{"compound": "Zn2FeV3O11", "space_group": "P-1", "method": "r2SCAN+U", "nearest neighbours (V–O) [Å]": 1.63, "nearest neighbours (Fe–O) [Å]": 1.90, "nearest neighbours (Zn–O) [Å]": 1.96}
{"compound": "Ba8BiSb3I4", "space_group": "R-3m", "method": "r2SCAN+rVV10", "nearest neighbours (Ba–Sb) [Å]": 3.43, "nearest neighbours (Ba–Bi) [Å]": 3.45, "nearest neighbours (Ba–I) [Å]": 3.70}
{"compound": "Tl2Sr2USe6", "space_group": "C2/m", "method": "r2SCAN+rVV10", "nearest neighbours (U–Se) [Å]": 2.70, "nearest neighbours (Sr–Se) [Å]": 3.08, "nearest neighbours (Tl–Se) [Å]": 3.17}
{"compound": "YAgOS", "space_group": "R-3m", "method": "r2SCAN", "nearest neighbours (Y–O) [Å]": 2.23, "nearest neighbours (Ag–S) [Å]": 2.57}
{"compound": "Mg16GaAl12", "space_group": "R3m", "method": "r2SCAN", "nearest neighbours (Al–Al) [Å]": 2.67, "nearest neighbours (Mg–Al) [Å]": 2.86, "nearest neighbours (Mg–Ga) [Å]": 2.86, "nearest neighbours (Mg–Mg) [Å]": 3.00}
{"compound": "CaZn2Ga", "space_group": "Amm2", "method": "r2SCAN", "nearest neighbours (Zn–Zn) [Å]": 2.53, "nearest neighbours (Ga–Ga) [Å]": 2.60, "nearest neighbours (Ca–Zn) [Å]": 3.02}
{"compound": "CuVF6", "space_group": "I4/mmm", "method": "r2SCAN", "nearest neighbours (V–F) [Å]": 1.78, "nearest neighbours (Cu–F) [Å]": 1.90}
{"compound": "Zr3Fe7Co2", "space_group": "R-3m", "method": "r2SCAN", "nearest neighbours (Fe–Co) [Å]": 2.44, "nearest neighbours (Fe–Fe) [Å]": 2.46, "nearest neighbours (Zr–Co) [Å]": 2.85, "nearest neighbours (Zr–Fe) [Å]": 2.85}
{"compound": "C9H7CrNO3", "space_group": "P-1", "method": "r2SCAN+rVV10", "nearest neighbours (N–H) [Å]": 1.01, "nearest neighbours (H–C) [Å]": 1.08, "nearest neighbours (C–O) [Å]": 1.16, "nearest neighbours (N–C) [Å]": 1.35, "nearest neighbours (Cr–C) [Å]": 1.79}
{"compound": "VN3S2Cl2", "space_group": "P-1", "method": "r2SCAN+rVV10", "nearest neighbours (N–S) [Å]": 1.58, "nearest neighbours (V–N) [Å]": 1.71, "nearest neighbours (V–Cl) [Å]": 2.24}
{"compound": "Ca3Sc2TaN6", "space_group": "C2/m", "method": "r2SCAN", "nearest neighbours (Ta–N) [Å]": 2.14, "nearest neighbours (Sc–N) [Å]": 2.25, "nearest neighbours (Ca–N) [Å]": 2.42}
{"compound": "Ba3TiMoO8", "space_group": "R3m", "method": "r2SCAN", "nearest neighbours (Mo–O) [Å]": 1.75, "nearest neighbours (Ti–O) [Å]": 1.81, "nearest neighbours (Ba–O) [Å]": 2.57}
{"compound": "Rb2Tl3PuO6", "space_group": "C2/m", "method": "r2SCAN", "nearest neighbours (Pu–O) [Å]": 1.94, "nearest neighbours (Tl–O) [Å]": 2.46, "nearest neighbours (Rb–O) [Å]": 2.80}
{"compound": "RhGe13Si17P", "space_group": "P1", "method": "r2SCAN", "nearest neighbours (Rh–Si) [Å]": 2.28, "nearest neighbours (Rh–P) [Å]": 2.30, "nearest neighbours (Si–P) [Å]": 2.31, "nearest neighbours (Si–Si) [Å]": 2.33, "nearest neighbours (Ge–P) [Å]": 2.34, "nearest neighbours (Ge–Si) [Å]": 2.38}
{"compound": "C20H10F8N2", "space_group": "P21", "method": "r2SCAN+rVV10", "nearest neighbours (H–N) [Å]": 1.01, "nearest neighbours (C–H) [Å]": 1.08, "nearest neighbours (C–F) [Å]": 1.33, "nearest neighbours (C–C) [Å]": 1.37}
{"compound": "Sc5Pt6In", "space_group": "Immm", "method": "r2SCAN", "nearest neighbours (Sc–Pt) [Å]": 2.77, "nearest neighbours (Pt–In) [Å]": 2.92}
{"compound": "La2CuFeO6", "space_group": "C2/m", "method": "r2SCAN+U", "nearest neighbours (Fe–O) [Å]": 1.96, "nearest neighbours (Cu–O) [Å]": 1.99, "nearest neighbours (La–O) [Å]": 2.41}
{"compound": "HfFeP", "space_group": "P-62m", "method": "r2SCAN", "nearest neighbours (Fe–P) [Å]": 2.38, "nearest neighbours (Hf–P) [Å]": 2.62}
{"compound": "C12H14Cl2N2O8", "space_group": "P-1", "method": "r2SCAN+rVV10", "nearest neighbours (C–H) [Å]": 1.08, "nearest neighbours (C–N) [Å]": 1.35, "nearest neighbours (O–Cl) [Å]": 1.44}
{"compound": "Hf5Rh4Pd", "space_group": "P4/mmm", "method": "r2SCAN", "nearest neighbours (Hf–Rh) [Å]": 2.79, "nearest neighbours (Hf–Pd) [Å]": 2.87}
{"compound": "Mg2Ni2Al", "space_group": "Immm", "method": "r2SCAN", "nearest neighbours (Ni–Al) [Å]": 2.35, "nearest neighbours (Mg–Ni) [Å]": 2.69}
{"compound": "Pd(PO4)(OH)", "space_group": "P-1", "method": "r2SCAN", "nearest neighbours (H–O) [Å]": 0.99, "nearest neighbours (P–O) [Å]": 1.53, "nearest neighbours (Pd–O) [Å]": 1.98}
{"compound": "Rb3NdV2O8", "space_group": "P-3m1", "method": "r2SCAN", "nearest neighbours (V–O) [Å]": 1.65, "nearest neighbours (Nd–O) [Å]": 2.36, "nearest neighbours (Rb–O) [Å]": 2.71}
{"compound": "Y2PdSn3", "space_group": "Cm", "method": "r2SCAN", "nearest neighbours (Pd–Sn) [Å]": 2.63, "nearest neighbours (Y–Sn) [Å]": 3.11}
{"compound": "Ba3Ce2UAs6", "space_group": "C2/m", "method": "r2SCAN+rVV10", "nearest neighbours (U–As) [Å]": 2.87, "nearest neighbours (Ce–As) [Å]": 2.99, "nearest neighbours (Ba–As) [Å]": 3.30}
{"compound": "LiRhP4O12", "space_group": "C2/c", "method": "r2SCAN", "nearest neighbours (P–O) [Å]": 1.45, "nearest neighbours (Li–O) [Å]": 1.91, "nearest neighbours (Rh–O) [Å]": 2.02}
{"compound": "YMg9Zn3", "space_group": "C2/m", "method": "r2SCAN", "nearest neighbours (Mg–Zn) [Å]": 2.76, "nearest neighbours (Zn–Zn) [Å]": 2.76, "nearest neighbours (Y–Mg) [Å]": 3.43}
{"compound": "FeCoB", "space_group": "Fmmm", "method": "r2SCAN", "nearest neighbours (B–B) [Å]": 2.08, "nearest neighbours (Co–B) [Å]": 2.14, "nearest neighbours (Fe–B) [Å]": 2.16}
{"compound": "Ba8Cu3In4N5", "space_group": "Immm", "method": "r2SCAN+rVV10", "nearest neighbours (Cu–N) [Å]": 1.86, "nearest neighbours (Ba–N) [Å]": 2.63, "nearest neighbours (In–In) [Å]": 3.07}
{"compound": "NH4N5", "space_group": "Pcca", "method": "r2SCAN+rVV10", "nearest neighbours (N–H) [Å]": 1.03, "nearest neighbours (N–N) [Å]": 1.31}
{"compound": "NaCd2Cl5", "space_group": "Cmcm", "method": "r2SCAN+rVV10", "nearest neighbours (Cd–Cl) [Å]": 2.54, "nearest neighbours (Na–Cl) [Å]": 2.70}
{"compound": "Sc2HfZn5", "space_group": "I4/mmm", "method": "r2SCAN", "nearest neighbours (Hf–Zn) [Å]": 2.74, "nearest neighbours (Zn–Zn) [Å]": 2.74, "nearest neighbours (Sc–Zn) [Å]": 2.80}